With DFT-PBE, we obtain for monoclinic La2SbO3(BO3) in Pm, No. 6 a magnetic moment per atom of 0.00 μB/atom.